{"compound": "Zr2Sn2PtS10", "space_group": "P-3m1", "system": "at 1 GPa", "method": "rVV10", "calculated smallest direct gap [eV]": 1.120}
{"compound": "CdK4As2", "space_group": "R-3m", "method": "r2SCAN", "calculated smallest direct gap [eV]": 1.061}
{"compound": "beryllium oxide (BeO)", "space_group": "Pm-3n", "system": "at 5 GPa", "method": "PBE0", "calculated smallest direct gap [eV]": 7.924, "observed": "BeO (P63mc) at ambient pressure: band gap 10.5 eV"}
{"compound": "BiAl4AsSb2", "space_group": "R3m", "method": "HSE06", "calculated smallest direct gap [eV]": 0.631, "hole mass (harmonic mean over directions) [m_e]": 0.163}